Computed values

## tetragonal HfMgTi2Bi2 (space group I4mm, tetragonal)
vdW-DF-C09 results
formation energy per atom: -0.2 eV/atom

## trigonal Nb2CoNi2Si4 (space group P3m1, trigonal)
PET-OMat-S (machine-learned potential) results
formation energy per atom: -0.2 eV/atom